First-principles data

The reaction Al-O + H2 → Al-H + H-O of one molecule with one Al-O bond in glassy Al3O3N (single site selected for low E_TS, d(Al–O) = 1.74 Å, attacked Al bonded to 3 O + 1 N, leaving O to 3 Al, ∠Al–O–Al = 117° and 126° from this bond) was studied in PBE0-D3(BJ) on r2SCAN+rVV10 geometries (remark: not checked against measurements; a learned potential made the glass; the search is unsure in glasses with a metal), where its energy of the molecule beside the bond before it reacts (relative to the free gas and the empty glass) equals 0.47 eV. the aqueous oxidation of the Si-As bond of SiH2(OH)-AsH2 (a cluster model of arsenic-doped silicon) by ClO⁻ (one-step oxidation pathway at c_etchant = 1 M, model with 3 additional explicit H₂O) was studied in DLPNO-CCSD(T)/CBS//B3LYP-D4 plus ωB97M-V/SMD solvation (remark: this method missed its lab check; the change with temperature is unreliable; only the oxidant's O transfer was searched, and its Cl transfer may be much faster), where its log10 of the Eyring rate per bond in s⁻¹ (80 °C, 1 mol/L of etchant) equals 5.4. Within LAK on r2SCAN geometries, Zn2SnO4 (P4122) with Sb on 25% of the Sn sites (3.1×10²¹ cm⁻³) (periodic array of neutral dopants, at the undoped r2SCAN lattice, no spin-orbit coupling) (remark: not checked against measurements) is found to have a shift of the valence band edge on doping (aligned at the host's cores) of -0.090 eV, a spectral weight kept by the valence band edge of 99 %, a share of the valence band edge on Sb of 0.2 %, a shift of the conduction band edge on doping (aligned at the host's cores) of -0.326 eV, a spectral weight kept by the conduction band edge of 96 % and a share of the conduction band edge on Sb of 13 %. Within optB88-vdW//rev-vdW-DF2, CHCHCHCHCH(ads) → CHCHCHCH(ads) + CH(ads) on Ni2Al3(10-11) with Al termination (remark: not checked against measurements) is found to have a reaction energy (each species adsorbed separately) of -0.66 eV. Within r2SCAN, GaSb in F-43m (in biaxial tension in (110), equal strains in the plane, free along its normal) is found to have a volume change (at 0.8% biaxial strain) of 1.2 %, a volume change (at 2% biaxial strain) of 3.1 %, a volume change (at 4% biaxial strain) of 6.4 %, a volume change (at 6% biaxial strain) of 9.8 %, a volume change (at 8% biaxial strain) of 13.3 % and a volume change (at 10% biaxial strain) of 16.9 %. A random distribution of Ta on the W sublattice of W (wolfram) in Im-3m, no. 229 (mean over directions with stationary atoms, 12.0 defects for every 100 sites of the host lattice) was studied in PBEsol + Kubo-Greenwood (remark: the extrapolation to zero broadening is over 20% unsure; spin-orbit coupling, which is left out, would probably raise it), where its residual resistivity equals 4.1 μΩ cm and its residual resistivity per defect concentration equals 0.34 μΩ cm per % of sites. An In atom (bonded to 5 O at 2.08 to 2.20 Å) in non-crystalline In2O3 (defect-free, melt-quenched sample 6) was studied in r2SCAN with semicore states (remark: such values missed their lab check, which had only other elements; a learned potential made the glass), where its quadrupole coupling C_Q of ¹¹⁵In equals 284 MHz. Within r2SCAN, the Si_Cu-O_i pair in CuAl2 (copper dialuminide) in I4/mcm, no. 140 (modelled in a 96-site supercell of the θ phase) (remark: not checked against measurements; the lone Si has another site of nearly the same energy) is found to have a binding energy (of the most stable configuration found, positive if they attract) of 0.007 eV. Within r2SCAN ΔSCF on r2SCAN+rVV10 geometries, an N atom (bonded to 2 C and Si, and to Ga of the surface; one of 2 alike) of intact adsorbed SiMe2(NMe2)2 on bare (010) β-Ga2O3 (adsorbate coverage of 0.73 per nm²) (remark: its lab check passed, but had no case like this; the surface is metastable, as it has a lower form; at best metastable, as a reacted form is lower) is found to have a core-level N 1s binding energy (from the vacuum level of the adsorbate-free surface, calibrated to one measured line) of 406.04 eV. the SiH3SiH2 adsorbate on Mo(110) precovered with acetylacetonate (acac) at an areal density of 2.3 nm⁻² (1.75 nm² cell, acac: acetylacetonate) was studied in RPBE//rev-vdW-DF2 (remark: the same calculation in rev-vdW-DF2 missed its lab check on clean surfaces; an adsorbed state may be short-lived; the layer has a lower arrangement that the search missed), where its formation energy (against SiH4(g) and H2(g)) equals -0.87 eV. Within r2SCAN ΔSCF, an In atom (with a share of the trapped electrons; neighbours O at 2.04, 2.29, 2.41 and 2.55 Å; nearest metal In at 2.98 Å; 2.51 Å from the defect) at interstitial H (charge -1; as a hydroxyl; nearest metals In at 2.5 Å, In at 2.6 Å, In at 2.7 Å, In at 2.7 Å and In at 3.0 Å) in non-crystalline In–Ga–Zn oxide with [In]:[Ga]:[Zn] = 10:1:1 (remark: not checked against measurements; a learned potential made the glass; it may ionize in a larger cell; metals trap two of the electrons, and in HSE06 such forms are almost never as stable as charge +1; includes a lasting rearrangement of the glass; without the cell's charged background, about 0.2 eV higher per unit of positive charge) is found to have a core-level In 3d binding-energy shift (relative to its element's mean in the defect-free film) of -0.15 eV. an As dangling bond (backed by two Ga) with S in place of the As near the interface of Al2O3 on As-terminated GaAs(001) (0.7 Å deep in GaAs, interface 1, top As-terminated GaAs(001)/Al2O3 interface) was studied in TASK (remark: one site in one model; one charge is only metastable; the carrier is trapped on other atoms nearby; the same calculation in HSE06 missed its lab check), where its transition level above valence band of GaAs (+2/+1) equals -0.77 eV and its transition level above valence band of GaAs (+1/0) equals -0.33 eV. Within r2SCAN, a Pd_i center in w-indium(III) nitride (remark: the spin is unsure; a lower state may be missing) is found to have a unpaired electrons (charge +1) of 1 and a local moment on the Pd atom (charge +1, in its PAW sphere) of 0.32 μB. The Mg_In–P_In pair in zinc blende indium(III) phosphide (charge +1, Cs symmetry, local vibrational mode: the 4th highest of 12 found about its light atoms) was studied in r2SCAN (remark: further local modes may be missing), where its share of the mode's kinetic energy (on the defect's P) equals 0.48, its share of the mode's kinetic energy (on a P 2.27 Å from the defect's P, the highest in share of 3 such) equals 0.10, its share of the mode's kinetic energy (on a P 2.27 Å from the defect's P, the 2nd highest in share of 3 such) equals 0.10, its share of the mode's kinetic energy (on the defect's Mg) equals 0.08, its share of the mode's kinetic energy (on a P 2.50 Å from the defect's Mg, the higher in share of 2 such) equals 0.04 and its share of the mode's kinetic energy (on a P 2.50 Å from the defect's Mg, the lower in share of 2 such) equals 0.04. An O atom (neighbours Ga at 1.81 Å (which has 3 O), Ga at 1.88 Å (4 O), Ga at 2.07 Å (4 O); 1.85 Å from the defect) at an O vacancy holding one H (charge 0; as H on metal; the missing O was bonded to 1 In and 2 Ga; nearest metals Ga at 1.7 Å, In at 2.2 Å, Ga at 2.4 Å, Ga at 3.4 Å and Ga at 3.8 Å) in non-crystalline In–Ga–Zn oxide with [In]:[Ga]:[Zn] = 2:3:1 was studied in LAK on r2SCAN geometries (remark: not checked against measurements; a learned potential made the glass; this form is never the stable one in HSE06), where its isotropic ¹⁷O hyperfine coupling equals -62.1 MHz, its principal ¹⁷O hyperfine value (smallest in size) equals -48.9 MHz, its principal ¹⁷O hyperfine value (middle in size) equals -49.6 MHz and its principal ¹⁷O hyperfine value (largest in size) equals -87.9 MHz. An O atom (bonded to 1 In and 2 Ga; 3.78 Å from the defect) at an O vacancy holding two H (charge +2; as one H on metal and a hydroxyl; the missing O was bonded to 3 Ga; nearest metals Ga at 2.0 Å, Ga at 2.1 Å, Ga at 2.3 Å, Ga at 2.8 Å and Ga at 3.1 Å) in amorphous In-Ga-O with In:Ga = 1:2 was studied in r2SCAN (remark: not checked against measurements; a learned potential made the glass; without the cell's charged background, about 0.2 eV higher per unit of positive charge; with the core hole its sign may differ), where its initial-state O 1s binding-energy shift (relative to its element's mean in the defect-free film) equals -0.68 eV and its initial-state O 1s binding-energy shift (relative to the same atom without the defect) equals -0.02 eV.